Calculated properties

1. α-cristobalite SiO2(101) at a hydroxyl coverage of 4.9 nm⁻² (one OH per silanol Si), reaction O-GaEt2* + N2H4 → O-GaEt(NHNH2)* + C2H6 (co-reactant's ligand exchange; following O-H* + GaEt3 → O-GaEt2* + C2H6; the grafted Ga is bonded to one O and one OH of the surface), cell area 1.63 nm²: HSE06-D3(BJ)//r2SCAN+rVV10 (remark: not checked against measurements; includes a rearrangement of the surface) adsorption energy before reaction (negative if bound) -1.15 eV
2. β-Si3N4 (0001) slab with 6.0 surface NH2 and 6.0 surface NH per square nanometer, etch step (*N)2(*NH)SiF + HBr(g) → (*N)2SiBrF···*NH2 (HBr adding across the Si-N back bond (to *NH)), 1.50 nm² supercell: RPBE//r2SCAN+rVV10 (remark: not checked against measurements; a proton is already shared or passed in the adsorbed state) adsorption energy before reaction (negative if bound) -0.63 eV
3. chlorine-passivated Si(100)-2×1 surface with one chlorine atom on each dimer atom, etch step (*Si)2(*SiCl)SnCl + Cl2(g) → (*Si)2SnCl2 + *SiCl2 (Cl2 breaking the Sn-Si dimer bond; Sn in place of the reacting Si atom), cell area 1.18 nm²: RPBE//r2SCAN+rVV10 (remark: not checked against measurements) adsorption energy before reaction (negative if bound) 0.13 eV, reaction energy (from the separated reactants to the product, at the best site found) -0.46 eV
4. hydrogen-passivated Ge(100)-2×1 surface with one hydrogen atom on each dimer atom, etch step (*Ge)2(*GeH)GeH + HCl(g) → (*Ge)2GeHCl + *GeH2 (HCl breaking the Ge-Ge dimer bond), cell area 1.28 nm²: RPBE//r2SCAN+rVV10 (remark: not checked against measurements) adsorption energy before reaction (negative if bound) 0.15 eV
5. a-Al2O3 surface, OH coverage 7.2 nm⁻², etch step HCl(g) → Cl (held as an anion, near the surface but with no covalent bond to it) + H (on 1 OH), with the surface's O-H formed, and O-H parted (HCl splitting its H-Cl bond, starting over Al and O), 1.11 nm² supercell: rev-vdW-DF2//r2SCAN+rVV10 (remark: not checked against measurements; one patch of a glass that a learned potential made; the surface is metastable, as it has a lower form) adsorption energy before reaction (negative if bound) -0.48 eV, reaction energy (from the separated reactants to the product) -1.10 eV
6. H-terminated GaN(000-1), reaction SiH2(g) + H* → SiH3* (insertion in a surface bond) at a surface N atom, 3/4 ML H, 1.05 nm² supercell: ωB97M-V//r2SCAN+rVV10 (remark: not checked against measurements; a structure isn't fully relaxed) adsorption energy before reaction (negative if bound) -2.72 eV, reaction energy (from the separated reactants to the product) -3.04 eV
7. hydroxylated bixbyite In2O3(111) (3.4 bridging OH nm⁻²), reaction O-H* + InBr3 → O-InBr2* + HBr (first ligand exchange), 1.78 nm² supercell: rev-vdW-DF2//r2SCAN+rVV10 (remark: not checked against measurements) adsorption energy before reaction (negative if bound) -2.11 eV, reaction energy (from the separated reactants to the separated products) -0.16 eV, reaction energy (from the separated reactants to the separated products, at the best site found) -0.36 eV, reaction energy (from the separated reactants to the adsorbed products, before desorption) -0.49 eV, desorption energy of the gaseous product 0.33 eV
8. unmodified anatase TiO2(001), etch step CH3Cl(g) → CH3 (on 1 O) + Cl (on 1 Ti), with the surface's Ti-O parted (CH3Cl breaking its C-Cl bond), 1.28 nm² supercell: RPBE//r2SCAN+rVV10 (remark: not checked against measurements; the surface is metastable, as it has a lower form) adsorption energy before reaction (negative if bound) 0.02 eV, reaction energy (from the separated reactants to the product) -0.73 eV